| Compound | Symmetry | Functional | Result |
|---|---|---|---|
| poitevinite (CuSO$_{4}$·H$_{2}$O) | - | PBE | magnetic moment 0.0 μB/atom |
| KCuCoSe2 | I-4m2 | r2SCAN | formation energy -0.7 eV/atom |
| FeWCl6 | Cc | r2SCAN+rVV10 | density 4.20 g/cm³; energy above competing phases 16 meV/atom; cohesive energy 3.77 eV/atom |
| Fe3MoO6 | R3 | HSE06 | theoretical least direct gap 1.09 eV |
| Gd$_{5}$Mo$_{2}$O$_{12}$ | C2/m, #12 | r2SCAN | density 7.48 g/cm³; cohesive energy 6.71 eV/atom |
| RbSn2IF4 | C2/m | HSE06 | formation energy -2.1 eV/atom |
| HgIBr | Pna2$_{1}$, #33 | r2SCAN+rVV10 | formation energy -0.4 eV/atom |
| Rb$_{2}$LiAs$_{7}$ | R3, #146 | an optimally tuned hybrid (PBE-based) | tuned share of exact exchange at short range 28.2 %; spread of the Wannier function that it's tuned on 5.33 Å² |